B3LYP-D4/C-PCM with no outer waters gives aqueous [Zr(C7H5O2)(OH)3(H2O)2] (distorted octahedral, singlet, ligand bound by 1 carboxyl O; ligand, in any protonation state: benzoate) an O–H bond length of the H with the most positive partial charge of 0.971 angstrom, an E_ZPE of 495.5 kJ mol⁻¹ and a Zr coordination number of 6.